am-SiO₂ with a surface OH concentration of 4.1 per nm², C atom (in C8H18MoN2; bonded to 3 H and C; one of 6 alike) of the adsorbed product of the step O-H* + O-Mo(NtBu)2(NMe2)* → (O)2Mo(NtBu)2* + HNMe2 (earlier: Mo(NtBu)2(NMe2)2 binds at O-H and loses NMe2 as HNMe2), coverage 0.69 per nm² by r2SCAN+rVV10 (remark: one small patch, and a learned potential made the glass; the surface is metastable, as it has a lower form; the product may have lower forms) => C–H bond length 1.09 angstrom, d_C-C 1.53 angstrom, perpendicular height above the outermost heavy atom of the adsorbate-free substrate 0.9 angstrom
clean Ru(0001), C atom (bonded to H, N and 2 C; C-N 1.44 Å, C-C 1.52 Å) of intact adsorbed SiH3(NiPr2), coverage 0.99 per nm² by r2SCAN+rVV10 (remark: at best metastable, as a reacted form is lower) => C–H bond length 1.17 angstrom, perpendicular height above the outermost heavy atom of the adsorbate-free substrate 3.1 angstrom
clean Mo(110), C atom (in C4H10AlO; bonded to 3 H and Al) of reacted AlMe2(OiPr) (split into C4H10AlO (on Mo) and CH3 (on Mo)), coverage 0.89 per nm² by r2SCAN+rVV10 (remark: other products may be lower) => C–H bond length 1.09 angstrom, C–Al bond length 1.96 angstrom, perpendicular height above the outermost heavy atom of the adsorbate-free substrate 4.1 angstrom